Simulation summary

With RPBE, we obtain for Mo self-diffusion along the Σ5 (310)[001] symmetric tilt grain boundary in bcc Mo (remark: the same calculation in r2SCAN missed its lab check) an Evf of Mo of 1.85 eV and an E_f(Mo_i) of 1.96 eV. Calculations on an O atom (bonded to 3 In; 3.32 Å from the defect) at an O vacancy holding two H (charge 0; as two H on metals; the missing O was bonded to 3 In and 1 Zn; nearest metals In at 2.0 Å, In at 2.5 Å, Zn at 2.5 Å, In at 2.7 Å and In at 2.8 Å) in amorphous In-Ga-Zn oxide (In:Ga:Zn = 5:1:3) with LAK on r2SCAN geometries (remark: such values missed their lab check; a learned potential made the glass; includes a lasting rearrangement of the glass) yield a ¹⁷O quadrupolar coupling constant C_Q of 5.52 MHz. With optB88-vdW//rev-vdW-DF2, we obtain for SiCl3F on δ-Ni2Si(100), Ni-terminated, in the b < a < c axis setting (remark: the same calculation in rev-vdW-DF2 missed its lab check on binding energies) a Gibbs free energy change on adsorption (harmonic) at 200 °C and 10 Pa of 0.35 eV, a Gibbs free energy change on adsorption (harmonic) at 300 °C and 10 Pa of 0.60 eV and a Gibbs free energy change on adsorption (harmonic) at 400 °C and 10 Pa of 0.85 eV. Calculations on a Ga atom (bonded to 4 O; 3.29 Å from the defect) at interstitial H (charge +1; as a hydroxyl; nearest metals Ga at 2.3 Å, Zn at 2.4 Å, Ga at 3.3 Å, Zn at 3.3 Å and Zn at 3.4 Å) in amorphous InGaZnO_x (In/Ga/Zn molar ratio 1/3/2) with LAK on r2SCAN geometries (remark: such values missed their lab check; a learned potential made the glass) yield a C_Q(⁷¹Ga) of -18.3 MHz. Calculations on the aqueous cleavage of the Si-Si bond of SiH2(SiH3)-SiH3 (a cluster model of silicon) by F⁻ (1 further explicit water, etchant at 1 mol/L, associative path) with ωB97M-V/SMD//B3LYP-D4 (remark: this method missed its lab check; no saddle was found, so a constrained structure stands in for it; with so few waters the separated reactants lie too high, so the etchant seems too reactive) yield a G_rel of the 3rd TS (Si-O bond-forming step, T = 25 °C, zero at separated reactants) of 57.0 kJ/mol. With RPBE//rev-vdW-DF2, we obtain for the reaction Si3H8* + Cl* → SiH3SiH2SiH2* + HCl* on Ni/Si-terminated NiSi(010) (axes b < a < c) (remark: not checked against measurements; an adsorbate has partly split) a surface reaction energy ΔE, each adsorbate in its own cell of 0.94 eV. With r2SCAN + Landauer transport, we obtain for the Σ75 (7-51)[11-2] symmetric tilt grain boundary in CsCl-type RuAl (remark: this method missed its lab check on pure metals' clean boundaries) a spin-up resistance-area product of 2.34 fΩ m² and an AR_↓ of 2.07 fΩ m². Calculations on the (130) facet of ScSi (space group Cmcm) (outer planes as cut: Sc/Sc/Si/Si at depths of 0.0/0.4/0.8/2.1 Å, axes: 4.0 × 9.9 × 3.7 Å) with r2SCAN+rVV10//rev-vdW-DF2 (remark: not checked against measurements) yield a specific surface energy (at mid-range chemical potentials) of 2.2 J m-2.